Calculated properties

## RbIn2TlSe4 (space group P-6m2, No. 187), +2% biaxial strain in the (10-10) plane, other dimensions held
r2SCAN results
wavenumber of the lowest-lying optical phonon at the Brillouin zone centre (negative if imaginary): 28.91 cm⁻¹
ε_∞ (isotropic average): 7.558
static refractive index n(0) averaged over directions: 2.749

## HfZn2Sb (space group I-4m2, No. 119)
MACE-MPA-0 (machine-learned potential) results
wavenumber of the lowest-lying optical phonon at the Brillouin zone centre (negative if imaginary): 84.29 cm⁻¹

## Ta5Ru (space group C2/m, No. 12)
PBEsol results
wavenumber of the lowest-lying optical phonon at the Brillouin zone centre (negative if imaginary): 119.7 cm⁻¹

## HfZr2VN4 (space group P2/m, No. 10)
PET-OMat-S (machine-learned potential) results
wavenumber of the lowest-lying optical phonon at the Brillouin zone centre (negative if imaginary): -52.70 cm⁻¹

## WCu2Ni (space group P4/mmm, No. 123)
PET-OMat-S (machine-learned potential) results
wavenumber of the lowest-lying optical phonon at the Brillouin zone centre (negative if imaginary): 91.31 cm⁻¹

## NbRh2 (space group Cmmm, No. 65)
PET-OMat-S (machine-learned potential) results
wavenumber of the lowest-lying optical phonon at the Brillouin zone centre (negative if imaginary): 97.23 cm⁻¹

## CdSc2S4 (space group P-42m, No. 111), on the lattice of CdAl2S4
N12 results
wavenumber of the lowest-lying optical phonon at the Brillouin zone centre (negative if imaginary): 56.62 cm⁻¹
ε_∞ (isotropic average): 6.029
static refractive index n(0) averaged over directions: 2.455
birefringence Δn (n_e − n_o): 0.000

## InGaPSb (space group R3m, No. 160), +1.2% uniaxial strain along [0001]
r2SCAN results
wavenumber of the lowest-lying optical phonon at the Brillouin zone centre (negative if imaginary): 35.39 cm⁻¹